Computed values

| formula | symmetry | theory | remark | result |
|---|---|---|---|---|
| Ir₃Mo₄Pt | Cmm2, No. 35 | PBEsol | without LO-TO splitting | highest Γ-point phonon frequency 233 cm-1 |
| Cd₄GaLa₂SnZn₂ | C222, No. 21 | HSE03 | - | calculated E_gap 0.00 eV |